DFT results

HSE06 gives a substitutional Mn impurity at the Cd site in stannite Cu2CdGeTe4 (1 out of 5) a calculated widest gap near the Fermi level of 0.752 eV, a calculated gap between filled and empty levels of 0.752 eV, a net spin moment of the cell of 5 μB and a largest spin moment on one atom of 4.637 μB.